First-principles data

| Crystal | Symmetry | Case | Method | Remark | Result |
|---|---|---|---|---|---|
| HgZn<sub>3</sub>Se<sub>2</sub>Te<sub>2</sub> | R3m, #160 | - | HSE12s | - | calculated energy separation between the highest filled and lowest empty states 0.565 eV |
| CaMg<sub>3</sub>F<sub>8</sub> | Immm, #71 | - | PBE0 | - | Debye characteristic temperature from elastic data 526.6 K |
| Y3ScC2Se2 | P3m1 | (11-20) surface, 7.3 Å film | PBEsol | - | E<sub>vac</sub> − E<sub>VBM</sub> 3.6 eV |
| Ru5Rh | P-6m2 | (11-20) surface, 5.4 Å film | PBEsol | - | calculated E<sub>g</sub> 0.0 eV |
| Pt<sub>3</sub>Al | P4/mbm, #127 | - | mBEEF | - | DOS within ~0.4 eV of E<sub>F</sub> 0.521 states/eV per atom |
| KCuS | Pnma | Pb substituting for Cu, 1 in 8 | r2SCAN | - | ΔE<sub>sub</sub> 1.0 eV |
| LiBa<sub>4</sub>Ta<sub>3</sub>O<sub>12</sub> | Im-3m, #229 | neutral oxygen monovacancy (5-fold site), 40-atom host supercell | r2SCAN | doubtful: the moment doesn't fit the electron count, so bands are partly filled on this k-mesh | net magnetic moment of the simulation cell (spin only) 1.551 Bohr magnetons; maximum local spin moment 0.144 Bohr magnetons |
| CaYAu<sub>2</sub>Ga<sub>4</sub> | Amm2, #38 | neutral gallium monovacancy (site 1 of 2), 32 atoms per supercell, pure elements as reference | vdW-DF-C09 | doubtful: it includes the strain energy of another functional's geometry | E<sub>form</sub> 1.5 eV |
| SnSb2Te4 | R-3m | Mo substituting for Sn, 1 in 4 | LDA | doubtful: the moment doesn't fit the electron count, so bands are partly filled on this k-mesh | net magnetic moment of the simulation cell (spin only) 2.379 Bohr magnetons; maximum local spin moment 1.833 Bohr magnetons |
| magnesium indium selenide (MgIn<sub>2</sub>Se<sub>4</sub>) | I-42m, #121 | (101) surface, film thickness 20.7 Å | HSE12 | - | calculated E<sub>g</sub> 2.1 eV |
| WRh8 | I4/mmm | - | LDA | doubtful: it includes the strain energy of another functional's geometry | ΔE<sub>f</sub> -0.1 eV atom⁻¹ |
| LaZrSi | P4/nmm, #129 | - | r2SCAN | - | DOS within ~0.2 eV of E<sub>F</sub> 1.223 states/eV per atom |
| CaAu<sub>2</sub>GaGe | P4/nmm, #129 | (100) surface, film thickness 8.6 Å | PBEsol | - | surface energy σ 0.9 J/m² |
| SrCo<sub>4</sub>Ge<sub>6</sub> | I-42m, #121 | - | SevenNet-0 (machine-learned potential) | - | mean atomic volume 16 Å3/atom |
| YMnPt<sub>6</sub> | P4/mmm, #123 | copper substitutional on platinum (next to 4 Mn and 8 Pt), on 1 of 24 sublattice sites | r2SCAN | - | DOS within ~0.4 eV of E<sub>F</sub> 0.663 states/eV per atom; degree of spin polarisation around E<sub>F</sub> 5.34 %; maximum local spin moment 4.207 Bohr magnetons |
| Pt2AuZn3 | P4/mmm | (110) surface, 8.0 Å film | PBEsol | - | WF 4.9 eV |
| Cr3Si-type Nb<sub>3</sub>Pt | - | palladium substitutional on niobium, on 1 of 24 sublattice sites | rMS-RPBEl | doubtful: it includes the strain energy of another functional's geometry | ΔE<sub>sub</sub> -0.2 eV |
| ScBiO3 | Pnma | (100) surface, 8.8 Å film | N12-SX | - | electron affinity 2.7 eV |
| MgZnSeTe | R3m, #160 | arsenic substitutional on selenium, on 1 of 7 sublattice sites | PET-OMat-S (machine-learned potential) | - | ΔE<sub>sub</sub> 2.0 eV |
| Zr4N5 | C2/m | (001) surface, 13.6 Å film | rMS-RPBEl | - | calculated E<sub>g</sub> 0.0 eV |
| C40 tantalum digermanide | - | - | SCAN | - | DOS within ~0.4 eV of E<sub>F</sub> 0.310 states/eV per atom |
| In2Ga5As2Sb5 | Imm2 | P substituting for As, 1 in 4 | AM05 | doubtful: it includes the strain energy of another functional's geometry | ΔE<sub>sub</sub> 0.1 eV |
| Cd<sub>2</sub>OSe | Cmc2<sub>1</sub>, #36 | (110) surface, film thickness 3.6 Å | PET-OMat-S (machine-learned potential) | - | surface energy σ 0.2 J/m² |
| Bi2Sb2Ga2Te9 | C2/m | sheet, 1 layer | LDA | - | calculated E<sub>g</sub> 0.3 eV |